DFT results

| Crystal | Space group | Functional | Result | measured |
|---|---|---|---|---|
| Zr3Mn2Si3 | Cmcm, #63 | r²SCAN | theoretical density 5.83 g cm⁻³; signed distance to the hull of all other phases (positive above) 44 meV per atom; cohesive energy 5.47 eV atom⁻¹; DOS at EF 0.35 per eV per atom | - |
| ZnBe4O5 | I-4, #82 | r²SCAN | theoretical density 3.93 g cm⁻³; signed distance to the hull of all other phases (positive above) 58 meV per atom; cohesive energy 5.74 eV atom⁻¹ | - |
| Mn | P6/mmm | GGA-PBE | theoretical density 8.20 g cm⁻³; signed distance to the hull of all other phases (positive above) 128 meV per atom; cohesive energy 3.79 eV atom⁻¹; DOS at EF 1.34 per eV per atom | Mn (I-43m): density = 7.4 g/cm³ (293 K), cohesive energy = 67.2 kcal/mol (heat of sublimation) |
| NaLaSnS4 | P4122 | r²SCAN | theoretical density 3.61 g cm⁻³; signed distance to the hull of all other phases (positive above) 78 meV per atom; cohesive energy 4.25 eV atom⁻¹ | - |
| BaSr3MgSe5 | R3m, #160 | r²SCAN | theoretical density 4.58 g cm⁻³; signed distance to the hull of all other phases (positive above) 57 meV per atom; cohesive energy 4.32 eV atom⁻¹ | - |
| rock salt ScC | - | r²SCAN | theoretical density 3.69 g cm⁻³; cohesive energy 6.07 eV atom⁻¹; DOS at EF 0.675 per eV per atom | density = 3.59 g/cm³ |
| AgNiF3 | Cmcm | r2SCAN+U | theoretical density 6.15 g cm⁻³; signed distance to the hull of all other phases (positive above) -1 meV per atom | - |
| KAlF4 | P4/mbm, #127 | r²SCAN | theoretical density 3.03 g cm⁻³; signed distance to the hull of all other phases (positive above) -11 meV per atom | - |